Within HSE06, neutral Ge on the Sc site (GeSc) (8-fold site) in Sc3Ge4 (space group Cmcm, No. 63) (periodic cell with 42 atoms) is found to have a density of states within about 0.4 eV of the Fermi level of 0.291 states/eV per atom.

Within PET-OMAD-S (machine-learned potential), Ta2HfC2(010) (space group Immm, No. 71) (4.3 Å thick layer) is found to have a surface energy of 2.48 J/m2.